r2SCAN predicts that orthorhombic Y2Pd8Si3As2 (Cmce) has a density of 8.22 g/cm³, an energy above the lowest-energy combination of other phases of 51 meV per atom, a cohesive energy (E_coh) of 4.95 eV atom⁻¹ and an electronic DOS g(EF) of 0.33 per eV per atom. r²SCAN+D4 gives Mo3S7Br4 (C2/m) a density of 3.53 g/cm³. In experiments on HfGeTe (P4/nmm), the density is 9.88 g/cm³ (tetragonal, X-ray density). r2SCAN predicts that HfGeTe (P4/nmm) has a density of 9.79 g/cm³, an energy above the lowest-energy combination of other phases of 32 meV per atom, a cohesive energy (E_coh) of 4.90 eV atom⁻¹ and an electronic DOS g(EF) of 0.12 per eV per atom. r2SCAN gives Ti5O (C2/c) a density of 4.75 g/cm³, an energy above the lowest-energy combination of other phases of 12 meV per atom, a cohesive energy (E_coh) of 5.39 eV atom⁻¹ and an electronic DOS g(EF) of 0.64 per eV per atom.